First-principles data

formula & space group & functional & mixing energy relative to GaP and InP in the P63mc structure [meV per atom] \\
\hline
GaInP₂ & #8 & GFN1-xTB (tight binding) & -143.0 \\